At the HSE06 level, ZrSnSe₃S (Pmn2₁) shows a calculated monolayer bandgap Eg of 0.52 eV. At the r2SCAN+rVV10 level, RhSbS₄ (C2/m) shows a calculated monolayer bandgap Eg of 1.51 eV, a calculated minimum direct band gap of the monolayer of 1.71 eV and a calculated single-layer band gap including spin-orbit interaction of 1.52 eV. At the HSE06 level, AlSe (C2/m) shows a calculated monolayer bandgap Eg of 2.77 eV. At the HSE06 level, SiAs₂ (C2/m) shows a calculated monolayer bandgap Eg of 1.72 eV. According to r2SCAN+rVV10, LiSnBr₃ (Cmc2₁) has a calculated monolayer bandgap Eg of 3.59 eV, a calculated minimum direct band gap of the monolayer of 3.71 eV and a calculated single-layer band gap including spin-orbit interaction of 3.43 eV. At the HSE06 level, C9H6DyN3O7 (P-1) (remark: 4f levels left out) shows a calculated monolayer bandgap Eg of 3.36 eV. At the HSE06 level, UOI (C2/m) shows a calculated monolayer bandgap Eg of 2.08 eV. At the r2SCAN+rVV10 level, LaIBr (Cmcm) shows a calculated monolayer bandgap Eg of 0.00 eV. According to HSE06, C₁₆H₂₂Fe₃N₂O₂₀P₄ (P1̄) has a calculated monolayer bandgap Eg of 1.52 eV. At the r2SCAN+rVV10 level, LiBiO₂ (P4/nmm) shows a calculated monolayer bandgap Eg of 1.62 eV and a calculated single-layer band gap including spin-orbit interaction of 1.29 eV. At the HSE06 level, RhTeCl (C2/m) shows a calculated monolayer bandgap Eg of 2.30 eV. According to HSE06, ZnSb₂F₈ (C2/m) has a calculated monolayer bandgap Eg of 6.13 eV.